Simulation summary

With r2SCAN+D3(BJ), we obtain for arsenous iodide (R-3) (at 4 GPa) an a-axis lattice constant of 6.817 Å, a lattice parameter c of 18.98 Å, a density ρ of 5.944 g/cm³ and a volumetric change of -17.49 %. Experimentally, AsI3 (BiI3 type, R-3) at ambient pressure has a = 7.187 Å. Experimentally, AsI3 (D0_5, trigonal, R-3) at ambient pressure has a density of 4.702 g/cm³.